1. c-BN: PBEsol (partly with r²SCAN force constants) + 3- and 4-phonon and isotope scattering (remark: not checked against measurements) mean inverse phonon lifetime at 3 THz and 300 K 5.9 ns⁻¹, mean inverse phonon lifetime at 4 THz and 300 K 8.8 ns⁻¹, mean inverse phonon lifetime at 6 THz and 300 K 18 ns⁻¹, mean inverse phonon lifetime at 8 THz and 300 K 23 ns⁻¹, mean inverse phonon lifetime at 12 THz and 300 K 37 ns⁻¹, mean inverse phonon lifetime at 16 THz and 300 K 69 ns⁻¹